{"formula": "WCr2", "sg": "I4/mmm", "case": "(112) surface", "xc": "r²SCAN", "surface energy [J m⁻²]": 3.36}
{"formula": "ZrTaC (201) surface", "sg": "C2/m, #12", "xc": "r²SCAN", "surface energy [J m⁻²]": 2.34}
{"formula": "β-HgB4O7 (010) surface", "xc": "r²SCAN", "surface energy [J m⁻²]": 0.89}
{"formula": "chalcopyrite InGaP2", "sg": "I-42d", "case": "(101) surface", "xc": "r²SCAN", "surface energy [J m⁻²]": 1.03}
{"formula": "MgInF5 (20-3) surface", "sg": "C2/c, #15", "xc": "r²SCAN", "remark": "perhaps lowered by a distortion", "surface energy [J m⁻²]": 0.29}
{"formula": "Ca3Ag3Ga8 (100) surface", "sg": "Immm, #71", "xc": "r²SCAN", "surface energy [J m⁻²]": 1.01}
{"formula": "MgSnAsP", "sg": "Cc", "case": "(20-1) surface", "xc": "r²SCAN", "surface energy [J m⁻²]": 0.73}
{"formula": "Sc17HfB36", "sg": "R-3m", "case": "(10-14) surface", "xc": "r²SCAN", "surface energy [J m⁻²]": 3.08}